Computed values

According to r²SCAN, dissolved Ga in tantalum nitride (Ta2N) in #162 (rich limits set by the pure elements or spontaneous vacancies, ignoring other compounds) (remark: this method missed its lab check) has an equilibrium activation energy for diffusion by the Ta vacancy mechanism, relative to its most stable site (Ta-rich limit) of 5.74 eV and an activation energy for Ta-vacancy-mediated diffusion at equilibrium under N-rich conditions, referenced to the most stable site of 4.20 eV.
According to optB86b-vdW on r2SCAN geometries, vacancy-mediated potassium diffusion in Zr in #194 (on Zr's site, paired with a vacancy of Zr) (remark: not checked against measurements) has a migration barrier in all three dimensions of 0.94 eV, an E_saddle,max (solute hops) − E_min (solute–vacancy pair) of 0.94 eV and a binding energy of the solute–vacancy pair (positive values mean binding) of 0.59 eV.
According to PBEsol on HSE06 geometries, the hafnium–zinc complex (Hf_Al–Zn_Al) in α-Al2O3 (charge +1, spin 1/2, about C1 symmetry, nucleus: Hf with 6 O at 1.99 to 2.09 Å, part of the defect, 3.98 Å from the atom with the most spin) (remark: HSE06, which gave the structure, may spread the hole too far; the isotropic part lacks core polarization) has a Hf-177 isotropic HFCC of -3.94 MHz and a dipolar ¹⁷⁷Hf hyperfine coupling constant T (A∥ = a_iso + 2T) of 0.31 MHz.
At the LAK on r2SCAN geometries level, a Ga atom (bonded to 5 O; to 4 O without the defect; 3.79 Å from the defect) at an O vacancy holding two H (charge +2; as one H on metal and a hydroxyl; the missing O was bonded to 2 In and 2 Zn; nearest metals In at 2.1 Å, In at 2.1 Å, Zn at 2.2 Å, Zn at 2.5 Å and Ga at 3.4 Å) in a-InGaZnO4 (cooling rate 3 K/ps) (remark: such values missed their lab check; a learned potential made the glass) shows a nuclear quadrupole coupling constant C_Q of ⁷¹Ga of 26.5 MHz.
According to r2SCAN + T-matrix and Boltzmann transport, a carbon atom occupying a nitrogen lattice site in β-Si3N4 (2c (on the threefold axis) N site, charge +1, C relaxed off the site, no free-carrier scattering, 1e20 defects/cm³, averaged over directions) (remark: this method missed its lab check on dopants that give free carriers; this method makes the pure crystal's conductivity far too high) has a κL (300 K, defect mass perturbation only) of 203 W/m-K.
At the r2SCAN-D4//ωB97X-D3(BJ) level, the reactant complex of the gas-phase abstraction Ni(tmeda)Cl2 + NH2 → Ni(CH3N(CH3)CH2CHN(CH3)CH3)Cl2 + NH3 (doublet; tmeda: tetramethylethylenediamine) (remark: not checked against measurements; spin-contaminated) shows an enthalpy at 298 K with respect to the infinitely separated reactants of -64.8 kJ/mol.
According to GGA-PBEsol, the band of the wag of CH2 bonded to C and N (mixed with the umbrella of CH3 bonded to C; one mode per cell) at the reacting site after the step Ge-H* + Hf(NEtMe)4 → Ge-NEtMe* + HfH(NEtMe)3 on Ge(100)-(2×1)-H phase with all dimers doubly occupied as H–Ge–Ge–H (1.3 nm² cell) (remark: the product may have lower forms) has a wave number (harmonic) of 1312 cm⁻¹.
At the LAK ΔSCF on r2SCAN geometries level, an O atom (neighbours Zn at 1.91 Å (which has 4 O), Zn at 1.92 Å (4 O), Zn at 1.95 Å (4 O), Zn at 2.49 Å (5 O); 2.72 Å from the defect) at interstitial H (charge -1; as H on metal; nearest metals Zn at 1.6 Å, Zn at 1.9 Å, Zn at 2.1 Å, Zn at 3.0 Å and Zn at 3.1 Å) in amorphous In-Zn oxide (In:Zn = 1:5) (remark: not checked against measurements; a learned potential made the glass; usually not the lowest form at this charge; without the cell's charged background, about 0.2 eV higher per unit of positive charge) shows a XPS chemical shift ΔEb of the O 1s level relative to its mean in the defect-free film of -0.65 eV.
According to binary-encounter-Bethe (BEB) theory on Hartree-Fock orbitals with an ωB97M-V threshold, gaseous PCl2(NEt2) (name: dichloro(diethylamino)phosphine) (remark: this method missed its lab check) has a maximum total electron-impact ionization cross section of 21.6 Å².
According to HSE06 on r2SCAN geometries, an extra Pt atom in hydrogenated amorphous silicon nitride (SiN:H) with 20% H (mean over cells' lowest sites) (remark: not checked against measurements; the glass is a bond-switching model; charge or spin leaves the guest in some cells) has a (-1/0) acceptor level above the valence band of 3.78 eV.
At the GGA-PBEsol level, the band of the skeletal bend at C bonded to Ni and O (mixed with the skeletal bend at Ni bonded to three C and three Rh; 2 modes per cell) at the reacting site after the step Ni(CO)4 → Ni(CO)3* + CO* on pristine Rh(111) slab (1.0 nm² cell) (remark: such values missed their lab check in r2SCAN+rVV10; the product may have lower forms) shows a mean harmonic wavenumber weighted by IR intensity of 408 cm⁻¹.
At the ωB97M-V/SMD//B3LYP-D4 with 12 explicit outer waters and a learned potential's vibrations level, the aqueous conversion of [Mg(C6H5O7)(OH)(H2O)2]²⁻ (octahedral, singlet, ligand bound by 1 alcohol OH and 2 carboxyl O, protonated at coordinated alcohol O) to [Mg(C6H5O7)(OH)(H2O)3]²⁻ (octahedral, singlet, ligand bound by 1 alcohol OH and 1 carboxyl O, protonated at coordinated alcohol O) (balanced by liquid water; ligand, in any protonation state: citrate) (remark: not checked against measurements; unsure by about 10 kJ/mol) shows a standard Gibbs energy difference (products − reactants) at 25 °C of 16.0 kJ/mol.
According to r2SCAN+rVV10, the band of the C-C stretch of CH bonded to two C and Hf (the lower in wavenumber of 2 such; one mode per cell) at the reacting site after the step O-H* + Hf(MeCp)2Me(OMe) → O-Hf(MeCp)Me(OMe)* + MeCpH on α-cristobalite SiO2(101) with a single-silanol density of 4.9 nm⁻² (1.6 nm² cell) (remark: the product may have lower forms) has an average interatomic distance in the bonds that stretch of 1.418 Å and a longitudinal Cartesian force constant between the bonded atoms of 28.1 eV/Å².
According to rev-vdW-DF2, Ti(N(CH3)2)Cl2 adsorbed on Si-terminated C49-TiSi2(021) (axes a < c < b) has a net charge of the adsorbed species by Bader analysis of -0.17 e, an adsorption-induced work function change at a coverage of one adsorbate per 1.36 nm² of -0.26 eV and an upper end of the adsorbate's harmonic vibrational spectrum of 3032 cm⁻¹.
At the TASK level, O_i point defect near the interface of a-Al2O3 on a-InGa3Zn2O8 (0.2 Å into the amorphous InGa3Zn2O8 from interface 1, bonded to 1 O at charge +2, bonded to 2 Ga + 2 Zn at charge -2) (remark: one site in one model; the defect moves or rebonds away from this site; its depth differs with its charge; the same calculation in HSE06 missed its lab check) shows an effective electron correlation energy, U_eff, of the defect in charge state -1 of 0.46 eV.
According to transition-state theory on r2SCAN+rVV10, the reaction Si-O + HCl → Si-Cl + H-O of one molecule with one Si-O bond in amorphous HfSiO4 (at one 1.62 Å bond picked as typical, with the attacked Si bonded to 4 O, and the leaving O to 2 Si at an angle of 138° to the bond) (remark: not checked against measurements; a learned potential made the glass; other bonds change too; the search is unsure in glasses with a metal; includes the molecule's move from another atom, where it may react more easily; rough, as the saddle's unstable mode wasn't resolved; the attacked bond doesn't fully break; no tunnelling or back reaction) has a common logarithm of the rate constant in s⁻¹ at T = 400 °C, given a molecule neighboring the bond of 5.9 and a common logarithm of the rate constant in s⁻¹ at T = 900 °C, given a molecule neighboring the bond of 8.9.
According to r²SCAN, the F-N pair (F off-centre on a vacant Ru site and interstitial N) in Ru in #194 (96-site supercell, 2.42 Å apart, sharing no host neighbours, F beside 3 Ru, N beside 5 Ru) has an excess relaxation volume of the pair over the two separated defects combined of -1.6 Å³, a largest displacement among the host lattice atoms of 0.12 Å, a partial charge on fluorine from Bader analysis of -0.67 e, a minimum F-Ru distance of 2.09 Å, an off-centre shift of fluorine relative to its lattice site of 0.77 Å and a partial charge on nitrogen from Bader analysis of -0.99 e.
At the HSE06 ΔSCF on r2SCAN+rVV10 geometries level, a Si atom (in ClH2Si; bonded to 2 H and Cl, and to P of the surface) of reacted SiH2Cl2 (split into ClH2Si (on P) and Cl (on In)) on pristine InP(110) (coverage 0.68 per nm²) (remark: not checked against measurements; other products may be lower) shows a ΔBE(Si 2p3/2) vs. Si bonded to 2 H and 2 Cl in SiH2Cl2(g) of -2.33 eV.
At the HISS level, Ti on Hf's site next to interstitial H in monoclinic HfO2 in P21/c (net spin 0 μB at charge +1 and 1 μB at charge 0, in a metastable form at charge +1) (remark: the host also self-traps holes; such barriers missed their lab check, and real ones can be far lower) shows a ΔEb for hole capture, q = 0 (classical, from potential energy curves along the configuration coordinate) of 1.42 eV and an Eb (Marcus), hole capture, q = 0 of 1.17 eV.
At the r2SCAN on HSE06 geometries level, Ir on Al's site in wurtzite AlN in P63mc (charge 0, spin 1, about C3v symmetry, nucleus: N with 3 Al at 1.85 to 1.88 Å and 1 Ir at 2.07 Å, 2.07 Å from the atom with the most spin, mean of 3 alike) shows a ¹⁴N quadrupole coupling constant e²qQ/h of 1.97 MHz and a spin-up minus spin-down electron count in the atom's Voronoi cell of 0.180 electrons.
According to r2SCAN+rVV10, Be-Hf co-doped h-BN-like AlN (12.5% Be, 12.5% Hf of cation sites), constrained to be planar (stress-free, one quasi-random Al36Be6Hf6N48 cell) has a cell volume normalised by the number of cation sites of 20.20 Å³ and a c/a axial ratio of 1.292.
According to r2SCAN + transition-state theory, F on O's site in amorphous Ga-Zn oxide (Ga:Zn = 1:1) (mean over sites) (remark: a learned potential made the glass; not checked against measurements; a lower hop is often missed; one hop doesn't show how mobile it is) has a log10 ν for the lowest-barrier F move to another site, ν in s⁻¹, q = +1, at 100 °C of -7.1, a log10 ν for the lowest-barrier F move to another site, ν in s⁻¹, q = +1, at 250 °C of -1.3 and a log10 ν for the lowest-barrier F move to another site, ν in s⁻¹, q = +1, at 400 °C of 1.9.
According to r2SCAN+rVV10 with PBEsol's Born charges and ε∞, rutile TiO2 with 1 Lu for Ti and 1 F for O in 16 formula units (lowest arrangement found, stress-free, space group Cm, the ideal rutile cell's axes a ≤ b, single domain at 0 K and fixed strain) (remark: this method missed its lab check; the rutile cell can't hold a distortion that may lower it; the cell is polar, so this may be a frozen ferroelectric's response; undoped rutile TiO2 comes out much too soft) has a c-axis relative permittivity between −1 and +1 MV/cm of 314, a polarization change ΔP from 0 to 1 MV/cm along the stiffer of the ±c directions of 26.21 μC/cm², a volumetric energy density stored at a c-axis bias of 1 MV/cm of the stiffer polarity of 8.37 J/cm³, a change in c-axis polarization on applying 1 MV/cm along c with the softer polarity of 29.17 μC/cm² and a c-axis energy storage density (ESD) at 1 MV/cm for the softer polarity of 9.73 J/cm³.
According to HSE06-D3(BJ)//r2SCAN+rVV10, the reaction N-H* + SiH2(NEt2)2 → N-SiH2(NEt2)* + HNEt2 (first ligand exchange) on Si(100)-2×1 saturated with coadsorbed NH2 and H (one pair per dimer, all NH2 on one side of the row) (1.18 nm² cell) (remark: r2SCAN+rVV10 missed its lab check on barriers; a higher saddle may lie on the way; crowded by its periodic images) has an activation energy Ea measured from the adsorbed state of 1.05 eV, a barrier height measured from the separated reactants of 0.29 eV and a largest energy rise from any state to any later state along the reaction coordinate, including product desorption of 1.05 eV.
At the RPBE//rev-vdW-DF2 level, the cleavage of CH3OH* into CH3O* and H* on the (111) face of iridium predosed with 2.5 Me-amd per square nanometre (1.61 nm² cell, Me-amd: N,N'-dimethylacetamidinate) shows an activation energy (Ea) relative to the adsorbed reactant state of 1.06 eV and a reverse barrier height, Eb,rev, from products at infinite separation on the surface of 0.36 eV.
According to r2SCAN+rVV10 with HSE06 band edges, a cadmium atom occupying an arsenic lattice site in monoclinic As2Se3 (on the 4e site with 3 Se neighbours at a mean 2.42 Å, in the growth that favours it most, with chemical potentials relative to the elements of -1.45 eV for Cd and -0.34 eV for As) (remark: not checked against measurements) has a defect formation energy of the +3 charge state for EF at the valence band edge of 0.51 eV, a defect formation energy of the +2 charge state for EF at the valence band edge of 0.88 eV, a defect formation energy of the +1 charge state for EF at the valence band edge of 0.79 eV, a defect formation energy of the -1 charge state for EF at the valence band edge of 1.94 eV and a formation energy ΔEf with the Fermi level at the center of the bandgap of 0.94 eV.
According to B3LYP-D4/C-PCM, the transition state in the aqueous cleavage of the Hf-O bond of Hf(OH)F2-OHf(OH)3 (a cluster model of HfO2) by OH⁻ (3 further explicit waters, etchant at 1 mol/L, hydrolysis; at this point: Hf-O breaks) has a length of the Hf–O bond to the leaving group of 3.322 Å and an imaginary frequency (absolute value) of 70 cm⁻¹.
According to LAK on r2SCAN geometries, an In atom (bonded to 6 O at 2.11 to 2.42 Å) in In-Ga-Zn oxide (amorphous, 3:2:1 metal atomic ratio) (defect-free, quenched sample 7) (remark: such values missed their lab check, which had only other elements; a learned potential made the glass) has a QCC C_Q for In-115 of -104 MHz.
According to ωB97M-V//r2SCAN+rVV10, the ligand transfer F* + TaCl5 → Cl* + TaFCl4, which hands Cl to a top Zn atom (originally bonded to 4 F and 1 O) on fluorinated wurtzite ZnO(10-10) with 11.9 F/nm² (1.34 nm² cell) (remark: r2SCAN+rVV10 missed its lab check on barriers; a higher saddle may lie on the way; a lower path may exist; the surface is metastable, as it has a lower form) has an Ea from the adsorbed state of 0.28 eV, an ETS − E_separated reactants of -1.51 eV and a reverse reaction barrier with the products still adsorbed of 0.60 eV.
According to B3LYP-D4/C-PCM, the intermediate in the aqueous oxidation of the Al-N bond of AlCl2(H2O)-NH2 (a cluster model of AlN) by H2O2 (3 further explicit waters, etchant at 1 mol/L, multistep oxidation; at this point: with the bond whole and a new group other than water on the metal) has a length of the Al–N bond to the leaving group of 2.013 Å.
According to r²SCAN, the nitrogen–hydrogen complex (N_P–H_i) in cubic GaP (charge -1, C2v symmetry) (remark: the cell may be too small) has an average H–Ga bond length (2 bonds of the defect H, 64-site supercell, single k-point) of 1.770 Å, an average N–Ga bond length (2 bonds of the defect N, 64-site supercell, single k-point) of 1.997 Å and a total magnetic moment (spin contribution) of 0 μB.
According to r2SCAN with HSE06 band edges, Re on Zr's site in Pb2ZrTiO6 in R3m (in the growth that favours it most, with chemical potentials relative to the elements of 0 eV for Re and -6.29 eV for Zr) (remark: not checked against measurements) has a defect formation energy of the +3 charge state for EF at the valence band edge of -5.99 eV, a defect formation energy of the +2 charge state for EF at the valence band edge of -4.08 eV, a defect formation energy of the +1 charge state for EF at the valence band edge of -1.98 eV, a defect formation energy of the 0 charge state for EF at the valence band edge of 0.20 eV, a defect formation energy of the -1 charge state for EF at the valence band edge of 3.42 eV and a defect formation energy of the -2 charge state for EF at the valence band edge of 6.67 eV.